Calculations on the vapor-phase conversion of Sn(CH$_3$)$_4$ and SiCl(CH$_3$)$_3$ into Sn(CH$_3$)$_3$Cl and Si(CH$_3$)$_4$ by exchange of ligands with transition-state theory with Eckart tunneling on ωB97M-V//ωB97X-D3(BJ) (remark: not checked against measurements) yield a log10(k$_∞$/cm³ molecule⁻¹ s⁻¹) at 100 °C of -42.8, a log10(k$_∞$/cm³ molecule⁻¹ s⁻¹) at 200 °C of -36.9, a log10(k$_∞$/cm³ molecule⁻¹ s⁻¹) at 300 °C of -33.0 and a log10(k$_∞$/cm³ molecule⁻¹ s⁻¹) at 400 °C of -30.3.

With rev-vdW-DF2, we obtain for the reaction Co(Me-amd)2* → Co(CH3NC(CH2)NCH3)(Me-amd)* + H* on Si-terminated CoSi2(111) precovered with 16.1 Si per nm² (1.49 nm² cell, Me-amd: N,N'-dimethylacetamidinate) (remark: this method missed its lab check on clean surfaces' barriers; the clean surface was searched harder than the layer) a coverage-induced shift of the transition-state energy from its clean-surface value, both relative to the gas phase of 0.91 eV.

With r²SCAN+rVV10, we obtain for a cluster of 4 zinc atoms on a (0001)-oriented 4H-SiC substrate passivated with one H per uppermost Si atom (not reacted with the substrate) (remark: this method missed its lab check; a larger cell may hold a lower, longer shape) an E(heaped or upright) − E(flat-lying) of -0.47 eV.

With ωB97X-D3(BJ), we obtain for the first-order saddle point along the gas-phase oxidative-addition pathway from Mo(CH$_2$CHCHCH$_2$)$_2$ + CH$_3$CH$_2$I to Mo(CH$_2$CHCHCH$_2$)$_2$(C$_2$H$_5$)I (via the spin-singlet route) a r_C–I (breaking bond) of 2.13 Å, a MBO(C–I) for the breaking bond of 0.98, a forming Mo–C bond length of 2.97 Å, a Mayer bond order (MBO) of the Mo–C bond being formed of 0.10, a forming Mo–I bond length of 2.73 Å and a Mayer bond order (MBO) of the Mo–I bond being formed of 0.55.

With LAK on r²SCAN geometries, we obtain for BAs:Mg (F-43m, N_Mg = 5.7×10²⁰ cm⁻³, 1.56% of B sites) (periodically repeated neutral dopants, lattice constants fixed at the undoped r2SCAN values, no SOC) (remark: the same calculation in HSE06 missed its lab check) a calculated change in the gap between the host-like VBM and CBM on doping of -0.164 eV.

With B2GP-PLYP-D3(BJ)//ωB97X-D3(BJ), we obtain for gaseous Mo(NCMe)2 (name: bis(acetonitrile)molybdenum) (remark: not checked against measurements; the ion may have a lower form) an adiabatic electron affinity (AEA) of 1.09 eV.

With r²SCAN-D4//ωB97X-D3(BJ), we obtain for the gas-phase dissociative ionization e⁻ + HfF(NMe2)2 → HfF(NMe2) + NMe2⁺ (rearranged) + 2 e⁻ (remark: not checked against measurements) a thermochemical threshold E$_{th}$(0 K) of 10.08 eV.

With PBEsol ΔSCF on r²SCAN+rVV10 geometries, we obtain for a surface Co atom (bonded to H and 9 Co; level with the adsorbate-free surface's top heavy atom; one of 2 alike) beside the adsorbed product of the step AlHMe2 → AlMe2* + H* on Co(0001) (clean surface) (areal coverage of 1.19 per square nanometer) (remark: its lab check passed, but had no case like this; its calibration, in a metal, may not carry over; the product may have lower forms; about the mean of a spin-split line) an E$_B$(Co 2p3/2) (E$_F$ = 0, calibrated to one experimental line) of 778.19 eV.